Computed values

amorphous InGaZnO4 of low density (5.53 g/cm³), Ga atom (bonded to 5 O; 3.26 Å from the defect) at an O vacancy (charge +2; the missing O was bonded to 3 In and 1 Ga; nearest metals Ga at 2.1 Å, In at 2.3 Å, In at 2.6 Å, In at 2.6 Å and Ga at 3.3 Å); LAK on r2SCAN geometries (remark: such values missed their lab check; a learned potential made the glass; includes a lasting rearrangement of the glass; the sign means little, as η is near 1); quadrupole coupling C_Q of ⁷¹Ga: 11.0 MHz